Q: What does DFT (PBEsol) give for SnMg₂SiN₄ (I-4, tetragonal)?
A: The unit-cell parameter a is 4.712 Å, the c-axis lattice parameter is 8.794 Å, the crystallographic density Dx is 4.277 g cm⁻³, the mean distance to the closest neighbouring atom is 1.885 Å, the shortest Si–X distance (X in the first shell) is 1.765 Å and the maximum first-shell bond length around silicon is 1.765 Å.